dipolar dissociation (DD) channel e⁻ + CH3CHFCH3 → [CH3]⁻ + [CH3CHF]⁺ + e⁻ (gas phase), parent molecule: 2-fluoropropane | B2GP-PLYP-D3(BJ)//ωB97X-D3(BJ) (remark: not checked against measurements) | thermochemical threshold at 0 K 11.70 eV
amorphous Si$_{3}$N$_{4}$ with surface NH$_{2}$ (4.3 nm⁻²) and NH (4.3 nm⁻²), band of the Si-N stretch of NH bonded to two Si (mixed with the rock of NH2 bonded to Si; bend of NH bonded to two Si; one mode per cell), cell area 1.2 nm² | DFT (PBEsol) (remark: not checked against measurements; one small patch, and a learned potential made the glass; less sure, as it couples to atoms that were held; rough, from few k-points) | absolute IR intensity A per cell (E ∥ surface, both directions summed) 140 km/mol
polar orthorhombic (Pca21) Hf0.5Zr0.5O2 with Dy on 18.8% of the cation sites and compensating vacancies on 4.69% of the O sites, stress-free, one quasi-random Hf13Zr13Dy6O61 cell, single domain, axis 1 the long one and 3 along the polarization as counted from fluorite | r2SCAN meta-GGA (remark: not checked against measurements; the polar phase is strongly distorted; a more distorted form of the stress-free polar phase is lower; functionals disagree widely) | effective piezoelectric coefficient d33,f of a clamped film along c -0.68 pm/V
SiH2SiH2 adsorbed on Si-terminated PtSi(011) (axes b < a < c) | rev-vdW-DF2 | nearest-neighbour distance from adsorbate Si to surface Si 2.35 Å | Si–H bond distance in the adsorbate 1.50 Å | adsorbate Si–Si bond length 2.38 Å
bare Ru(0001) slab, reaction RuO4 → RuO4* (between the inhibitors) at a full inhibitor layer of ethanethiol (bound by EtSH → C2H5S* + ½ H2; 6.3 per nm²), in-plane cell area 1.57 nm², pressure of the gas 10 Pa | transition-state theory on r2SCAN+rVV10 (remark: not checked against measurements; each molecule is taken to wait as the bound ion; from a constrained structure, not a true saddle; the adsorbed precursor is ionized, so this holds only at about one per cell; the inhibitors move aside, over an unknown barrier; the top may be a constrained point on the way into the layer; with estimated vibrations) | log10 of the net rate per site in s⁻¹ at 150 °C, ignoring competing reactions -0.2 | log10 of the net rate per site in s⁻¹ at 250 °C, ignoring competing reactions 2.0 | log10 of the net rate per site in s⁻¹ at 350 °C, ignoring competing reactions 3.1
Ge-H oxidation of Ge(GeH$_{3}$)$_{2}$F-H (Ge cluster model) by CH3COOOH(aq), explicit solvation by 3 extra waters, 1 molar etchant, oxidation in more than one elementary step | PBE0-D3(BJ)/SMD//B3LYP-D4 (remark: this method missed its lab check; B3LYP-D4 and ωB97M-V disagree, so the saddle may be misplaced; ωB97M-V's barriers for Ge and SiGe are far above those from measured etch rates) | ΔG‡(25 °C, largest rise from reactants or any earlier minimum) 99.1 kJ mol⁻¹ | common logarithm of the transition-state theory (TST) rate per bond per second in 1 molar etchant at 25 °C -4.6
Ge(100)-(2×1) with one Cl on each dimer atom and adsorbed SiF$_{4}$, intact molecule, surface coverage 0.78 nm^-2 | rev-vdW-DF2//r2SCAN+rVV10 (remark: not checked against measurements) | energy of adsorption, negative when adsorption is favorable -0.12 eV
the (11-27)[1-100] symmetric tilt grain boundary in hcp Hf | PBEsol with spin–orbit coupling + Landauer transport (remark: the same calculation in r2SCAN missed its lab check; may depend on the cell's size) | resistance-area product 2.23 fΩ m² | mean electron reflection probability 56.2 % | Landauer conductance per unit cross-sectional area 0.2526 ×10¹⁵ S/m²
surface-bound AlH$_{2}$(MeNC(Me)NMe) on Rh(111), Me-amd: N,N'-dimethylacetamidinate | r2SCAN+rVV10//rev-vdW-DF2 (remark: the same calculation in rev-vdW-DF2 missed its lab check; a bond is so stretched that an adsorbate may be little more than its pieces; some starts fell apart, so it may be short-lived; the slab's lower magnetic state isn't used) | E$_{ad}$ (negative = bound) -4.17 eV | ΔE$_{f}$ [Al(s), CH$_{4}$(g), NH$_{3}$(g), H$_{2}$(g) reference] 0.59 eV
Ru solute at the Σ13 (510)/[001] symmetrical tilt grain boundary of fcc Cu, area per solute atom of 0.98 nm² | DFT (PBEsol) (remark: the same calculation in r2SCAN missed its lab check) | solute binding energy at the most stable site relative to a substitutional site in bulk Cu, negative if bound -0.18 eV
reaction intermediate for cleavage of the Si–Ge bond in SiH$_{3}$-GeH$_{3}$ (SiGe cluster model) by HF in aqueous solution, 3 further explicit waters, etchant at 1 mol/L, associative path; at this point: adduct | ωB97M-V/SMD//B3LYP-D4 | WBI(Si–Ge_leaving) 0.78 | charge of the central Si in Knizia's intrinsic atomic orbital scheme 0.71 e | leaving Ge atom charge (IAO) 0.02 e | Wiberg bond order of the new Si–F bond 0.31
the aqueous cleavage of the Si-N bond of Si(NH2)2F-NHSiH3 (a cluster model of silicon nitride) by OH⁻, no further explicit waters, etchant at 1 mol/L, associative path | ωB97M-V/SMD//B3LYP-D4 (remark: this method missed its lab check; with so few waters the separated reactants lie too high, so the etchant seems too reactive; ωB97M-V's Si-N barriers are far below those from measured etch rates) | contribution of the gas-phase electronic energy to Δ‡G at T = 25 °C 78.9 kJ mol⁻¹ | ΔΔG‡_solv (continuum model, 25 °C) 6.9 kJ mol⁻¹ | zero-point energy contribution to the Gibbs free energy of activation at 25 °C -9.9 kJ mol⁻¹ | ΔH$_{therm}$ contribution to ΔG‡(25 °C) 0.2 kJ mol⁻¹ | contribution of the entropy of activation to ΔG‡ at 25 °C (−TΔS‡) -2.7 kJ mol⁻¹